Calculated properties

tetrataenite (NiFe), -1.5% biaxial strain in the (001) plane by EAM (force field) => elastic strain energy 2.844 meV atom⁻¹, mean biaxial stress (tension positive) -3.121 GPa
CuZnO2 (space group P-4m2) by PET-OMat-S (machine-learned potential) => mean atomic volume 12.0 Å^3/atom
tetragonal ordered GaP0.5Sb0.5 (space group P-4m2, no. 115), +1% biaxial strain in the (001) plane by DFT-PBEsol => elastic strain energy 1.587 meV atom⁻¹, mean biaxial stress (tension positive) 1.045 GPa
tetragonal Ba2Te3 (space group I41md, no. 109) by DFT-PBE => ΔHf -1.36 eV/atom